DFT results

When Cu(CH3N(CH3)CH2C(CH3)O)(dmap) adsorbed on Al-terminated θ-CuAl2(001) (dmap: 1-dimethylamino-2-propoxide) is calculated with rev-vdW-DF2 (remark: a bond is so stretched that an adsorbate may be little more than its pieces; some starts fell apart, so it may be short-lived), the shortest bond from adsorbate Cu to surface Cu is 2.40 Å, the shortest bond from adsorbate Cu to surface Al is 2.47 Å, the shortest bond from adsorbate O to surface Al is 1.82 Å, the shortest bond from adsorbate N to surface Al is 2.26 Å, the shortest bond from adsorbate C to surface Al is 2.13 Å and the longest C-C bond length within the adsorbate is 1.54 Å. When Cu(CH3C(O)CHC(CH2)O)(P(CH3)3) adsorbed on Cu(111) is calculated with rev-vdW-DF2, the shortest bond from adsorbate Cu to surface Cu is 2.42 Å, the shortest bond from adsorbate C to surface Cu is 2.08 Å, the shortest bond from adsorbate O to surface Cu is 2.08 Å, the longest C-C bond length within the adsorbate is 1.51 Å, the longest Cu-O bond length within the adsorbate is 2.23 Å and the longest C-O bond length within the adsorbate is 1.31 Å.